{"formula": "MgRhCuSn", "sg": "F-43m", "xc": "r²SCAN+rVV10", "volume [Å³/atom]": 15.5}
{"formula": "Ta2Nb2CN", "sg": "P3m1", "case": "+2% biaxial strain in the (11-20) plane", "xc": "DFT (r2SCAN)", "strain normal to the (11-20) plane [%]": -1.321}